interstitial H near the Si3N4/Si(001) interface, site in a-Si3N4 at 1.3 Å from interface no. 2, bound to 1 N in the +1 state and to 1 Si in the -1 state
functional: r2SCAN meta-GGA
remark: one site in one model; one charge is only metastable; a lower state of another sort isn't counted; the defect moves or rebonds away from this site; the same calculation in HSE06 missed its lab check
+1/0 trap level above the silicon valence band edge: 2.40 eV

gas-phase insertion reaction of SiH2 with CoCl2 giving Co(SiH2Cl)Cl
functional: ωB97M-V//ωB97X-D3(BJ)
remark: this method missed its lab check on transition metals' reaction enthalpies; the bond is only partly broken in the product
enthalpy change of the reaction at 298 K: -169.2 kJ/mol
reaction free energy ΔG at 100 °C and 1 bar: -120.1 kJ/mol
reaction free energy ΔG at 200 °C and 1 bar: -106.8 kJ/mol
reaction free energy ΔG at 300 °C and 1 bar: -93.7 kJ/mol
reaction free energy ΔG at 400 °C and 1 bar: -80.6 kJ/mol

the gas-phase dissociative electron attachment e⁻ + SeH(tBu) → SeH⁻ + tBu
functional: r2SCAN-D4//ωB97X-D3(BJ)
remark: not checked against measurements
minimum energy thermochemically required for the reaction at 0 K: 0.17 eV

ligand exchange in water ([Cr(HO2)2(H2O)4]⁺ + HO2⁻ ⇄ [Cr(HO2)3(H2O)3] + H2O), ligand, in any protonation state: peroxide
functional: r2SCAN-D4/SMD//B3LYP-D4 with no outer waters
remark: the same calculation in ωB97M-V/SMD missed its lab check; the method's mean absolute error on like measurements is 8.8 log units
log10 of the association constant at 25 °C: 16.7

gas-phase reaction TaCl4(NMe2) → TaCl3(NMe2) + Cl
functional: a collision-limit estimate on PBE0-D3(BJ)
remark: not checked against measurements
log10 k∞ (s⁻¹), upper bound, 200 °C: -23.1
log10 k∞ (s⁻¹), upper bound, 300 °C: -16.2
log10 k∞ (s⁻¹), upper bound, 400 °C: -11.3

the gas-phase dissociation APTES → CH3CH2OSi(O)(OCH2CH3)CH2CH2CH2NH2 + C2H5, parent molecule: (3-aminopropyl)triethoxysilane
functional: r2SCAN-D4//ωB97X-D3(BJ)
remark: not checked against measurements
bond dissociation energy at 0 K: 3.39 eV

gas-phase abstraction Ru(C2H5)Cp(CO)2 + CH3 → Ru(C2H4)Cp(CO)2 + CH4
functional: PW6B95-D3(BJ)//ωB97X-D3(BJ)
remark: the same calculation in ωB97M-V missed its lab check on transition metals' reaction enthalpies
enthalpy change of the reaction at 298 K: -67.4 kJ/mol

gaseous MoCp2(NH2)2⁻, doublet, anion of: diamidobis(cyclopentadienyl)molybdenum
functional: B2GP-PLYP-D3(BJ)//ωB97X-D3(BJ)
remark: a ground state's spin is unsure
electronic energy of the quartet relative to the doublet: 0.26 eV

gas-phase reaction In(NH2)(NMe2)2 → In(NMe2)2 + NH2
functional: PBE0-D3(BJ)
remark: not checked against measurements
bond dissociation enthalpy at 298 K: 273.3 kJ/mol
entropy change of the reaction at 298 K and 1 bar: 138 J/(mol K)

first-order saddle point for formation of ReCl4 and HCl from ReCl5 and atomic H via gas-phase abstraction, quartet path
functional: ωB97X-D3(BJ)
breaking Re–Cl bond length: 2.34 Å
Re–Cl Mayer BO (bond being broken): 0.91
r_H–Cl (forming bond): 1.93 Å
Mayer bond order of the incipient H···Cl bond: 0.17

a-SiO2 (4.1 OH/nm²), reaction O-H* + MoCl5 → O-MoCl4* + HCl at a full inhibitor layer of phenylphosphonic acid (bound by PhPO3H2 + OH* → PC6H6O3* + H2O; 3.4 per nm²), 1.45 nm² surface unit cell
functional: r2SCAN+rVV10
remark: not checked against measurements; from a constrained structure, not a true saddle; one patch of a glass that a learned potential made; the slab has a lower form
energy of the transition state with respect to the separated reactants: 3.56 eV
Ea from the adsorbed state: 4.19 eV
ΔE‡ shift of the TS level by the inhibitor (inhibited − uninhibited, best site on each): 3.98 eV

pristine TiN(100), C atom (bonded to 3 H and C; one of 4 alike) of intact adsorbed SiH3(NiPr2), surface coverage 0.86 nm⁻²
functional: RPBE ΔSCF on r2SCAN+rVV10 geometries
remark: its lab check passed, but had no case like this; the hole is probably overscreened in this small cell; a charge-transfer final state, so the main line may lie higher
C 1s binding energy (referenced to the Fermi level, calibrated to one measured line): 286.09 eV